Calculated properties

| Compound | System | Functional | Remark | Core-level O 1s binding energy (from the Fermi level, calibrated to one measured line) [eV] |
|---|---|---|---|---|
| clean Mo(110) | O atom (in C4O4W; bonded to C, and to 2 Mo of the surface) of the adsorbed product of the step W(CO)5* → W(CO)4* + CO* (earlier: W(CO)6 dissociates at its bond to CO), θ = 0.89 nm⁻² | RPBE ΔSCF on r2SCAN+rVV10 geometries | its lab check passed, but had no case like this; the product may have lower forms | 531.27 |